Simulation summary

Er1 Ge3 Ni1 (Cmmm) was studied in r²SCAN, where its energy of formation equals -0.59 eV/atom.